Calculated properties

- an isolated pair of neutral K and Ga atoms, lowest electronic state found, head-on collision, by centre-of-mass energy: scalar-relativistic LDA (remark: not checked against measurements) distance of closest approach at 1 eV 2.146 Å, distance of closest approach at 3 eV 1.902 Å, distance of closest approach at 10 eV 1.575 Å, distance of closest approach at 30 eV 1.284 Å, distance of closest approach at 100 eV 0.983 Å, distance of closest approach at 300 eV 0.728 Å
- hydrogen interstitial (H_i) in amorphous In-Zn oxide with In:Zn = 1:2, mean across sites: DD-PBE0 (remark: a learned potential made the glass; not checked against measurements; some of its traps are shallow in r2SCAN, and may ionise in a larger cell) charge-state transition level (+/-) under the CBM -0.66 eV, EC − ε(+1/-1) after any downhill hop in each charge state -0.65 eV, conduction band minimum minus the (+1/-1) transition level (hydride centers only at charge -1) -0.82 eV